First-principles data

formula	case	functional	remark	theoretical slab band gap before the recoil [eV]
HfO2(-111) (monoclinic phase), bare surface modified by O → S exchange at 3.1 nm⁻²	recoil ejection of S from the surface, momentum imparted along the outward normal to the topmost atom, S, held to the surface by 2 S-Hf bonds, 1.31 nm² surface cell at 0 K	r²SCAN	on a coarse k-mesh that may miss the band edges	2.93